Compound, Case, Functional, Bond order (Mayer) of the additional Cl···Al bonding interaction between the reactants, net Hirshfeld charge on the first reactant moiety [e]
complex of TiHCl3 with AlH2(CH3) formed when Ti(CH3)Cl3 and AlH3 exchange ligands in the gas phase, total electron spin 0, ωB97X-D3(BJ), 0.64, -0.10